First-principles data

With PBEsol, we obtain for AgAlSe2 [P-4m2, no. 115] an elastic stiffness coefficient c44 of 22.41 GPa, a Poisson's ratio (Voigt–Reuss–Hill average) of 0.369, an isotropic aggregate V_P of 4.130 km s⁻¹, a S-wave velocity of the polycrystalline material of 1.880 km s⁻¹ and a Debye characteristic temperature from elastic data of 218.4 K.